Within r2SCAN-D4/SMD//B3LYP-D4 with no outer waters, the aqueous equilibrium [Ge(OH)5]⁻ + C6H8O7 ⇌ [Ge(C6H5O7)(OH)2(H2O)]⁻ + 2 H2O (ligand, in any protonation state: citrate) (remark: not checked against measurements, and ωB97M-V/SMD's mean absolute error on binding constants is 8.1 log units) is found to have a log10 of the equilibrium constant at 25 °C of 13.0.
Within r2SCAN-D4/SMD//B3LYP-D4 with no outer waters and a literature proton hydration energy, the aqueous equilibrium [CrO3Cl]⁻ + Cl⁻ + H⁺ ⇌ [CrO2Cl2(OH)]⁻ (remark: not checked against measurements, and ωB97M-V/SMD's mean absolute error on binding constants is 8.1 log units) is found to have a log10 of the equilibrium constant at 25 °C of -8.4.
the aqueous equilibrium [Sn(OH)6]²⁻ + C2H2O4 ⇌ [Sn(C2O4)(OH)4]²⁻ + 2 H2O (ligand, in any protonation state: oxalate) was studied in LC-ωPBE-D3(BJ)/SMD//B3LYP-D4 with no outer waters (remark: not checked against measurements, and ωB97M-V/SMD's mean absolute error on binding constants is 8.1 log units), where its log10 of the equilibrium constant at 25 °C equals 24.4.
Within ωB97M-V/SMD//B3LYP-D4 with 12 explicit outer waters, the ligand exchange [Zr(OH)<sub>4</sub>(H<sub>2</sub>O)<sub>2</sub>] + C<sub>10</sub>H<sub>16</sub>N<sub>2</sub>O<sub>8</sub> → [Zr(C<sub>10</sub>H<sub>12</sub>N<sub>2</sub>O<sub>8</sub>)(H<sub>2</sub>O)<sub>2</sub>] + 4 H<sub>2</sub>O in water (ligand, in any protonation state: ethylenediaminetetraacetate) (remark: not checked against measurements, and ωB97M-V/SMD's mean absolute error on binding constants is 1.8 log units) is found to have a log10 of the equilibrium constant at 25 °C of 29.1 and a standard Gibbs energy of reaction at 25 °C of -166.2 kJ/mol.
Within ωB97M-V/SMD//B3LYP-D4 with 12 explicit outer waters plus a DLPNO-CCSD(T) correction found without them, the association equilibrium [MoO<sub>4</sub>]²⁻ + C<sub>4</sub>H<sub>6</sub>O<sub>6</sub> ⇄ [MoO<sub>2</sub>(C<sub>4</sub>H<sub>3</sub>O<sub>6</sub>)(OH)(H<sub>2</sub>O)]²⁻ in aqueous medium (ligand, in any protonation state: L-tartrate) (remark: not checked against measurements, and ωB97M-V/SMD's mean absolute error on binding constants is 1.8 log units) is found to have a log10 of the equilibrium constant at 25 °C of 7.8.
Within ωB97M-V/SMD//B3LYP-D4 with 12 explicit outer waters, the reaction [Ta(C<sub>3</sub>H<sub>2</sub>O<sub>4</sub>)(OH)<sub>3</sub>(H<sub>2</sub>O)] + C<sub>3</sub>H<sub>4</sub>O<sub>4</sub> ⇌ [Ta(C<sub>3</sub>H<sub>2</sub>O<sub>4</sub>)(C<sub>3</sub>H<sub>3</sub>O<sub>4</sub>)(OH)<sub>2</sub>(H<sub>2</sub>O)] + H<sub>2</sub>O in aqueous solution (ligand, in any protonation state: malonate) (remark: not checked against measurements, and ωB97M-V/SMD's mean absolute error on binding constants is 1.8 log units) is found to have a log10 of the equilibrium constant at 25 °C of -1.0 and a standard Gibbs energy of reaction at 25 °C of 5.6 kJ/mol.
Within ωB97M-V/SMD//B3LYP-D4 with 12 explicit outer waters, the aqueous equilibrium [Ti(OH)4(H2O)2] + C3H6O3 ⇌ [Ti(C3H4O3)(OH)2(H2O)2] + 2 H2O (ligand, in any protonation state: L-lactate) (remark: not checked against measurements, and ωB97M-V/SMD's mean absolute error on binding constants is 1.8 log units) is found to have a log10 of the equilibrium constant at 25 °C of 14.4 and a standard Gibbs energy of reaction at 25 °C of -81.9 kJ/mol.
the aqueous equilibrium [GeCl(OH)3] + Cl⁻ + H⁺ ⇌ [GeCl2(OH)2(H2O)] was studied in PBE0-D3(BJ)/SMD//B3LYP-D4 with 12 explicit outer waters (remark: not checked against measurements, and ωB97M-V/SMD's mean absolute error on binding constants is 1.8 log units), where its log10 of the equilibrium constant at 25 °C equals -5.3.
Within LC-ωPBE-D3(BJ)/SMD//B3LYP-D4 with no outer waters, the aqueous ligand exchange reaction [MoO<sub>4</sub>]²⁻ + H<sub>4</sub>SiO<sub>4</sub> → [MoO<sub>3</sub>(H<sub>2</sub>SiO<sub>4</sub>)]²⁻ + H<sub>2</sub>O (ligand, in any protonation state: silicate) (remark: not checked against measurements, and ωB97M-V/SMD's mean absolute error on binding constants is 8.1 log units) is found to have a log10 of the equilibrium constant at 25 °C of -2.8.
Within ωB97M-V/SMD//B3LYP-D4 with 12 explicit outer waters plus a DLPNO-CCSD(T) correction found without them, the aqueous ligand exchange reaction [Ge(OH)<sub>6</sub>]²⁻ + H<sub>2</sub>O<sub>2</sub> → [Ge(HO<sub>2</sub>)(OH)<sub>5</sub>]²⁻ + H<sub>2</sub>O (ligand, in any protonation state: peroxide) (remark: not checked against measurements, and ωB97M-V/SMD's mean absolute error on binding constants is 1.8 log units) is found to have a log10 of the equilibrium constant at 25 °C of 4.1.
the addition of neutral C<sub>2</sub>H<sub>5</sub>NO<sub>2</sub> to [Ge(OH)<sub>4</sub>] yielding [Ge(C<sub>2</sub>H<sub>4</sub>NO<sub>2</sub>)(OH)<sub>3</sub>(H<sub>2</sub>O)] in aqueous medium (ligand, in any protonation state: glycinate) was studied in LC-ωPBE-D3(BJ)/SMD//B3LYP-D4 with no outer waters (remark: not checked against measurements, and ωB97M-V/SMD's mean absolute error on binding constants is 8.1 log units), where its log10 of the equilibrium constant at 25 °C equals -3.3.
the aqueous equilibrium [NbO(OH)4(H2O)]⁻ + C2H4O2 ⇌ [NbO(C2H3O2)(OH)3(H2O)]⁻ + H2O (ligand, in any protonation state: acetate) was studied in ωB97M-V/C-PCM//B3LYP-D4 with no outer waters (remark: not checked against measurements, and ωB97M-V/SMD's mean absolute error on binding constants is 8.1 log units), where its log10 of the equilibrium constant at 25 °C equals 5.8.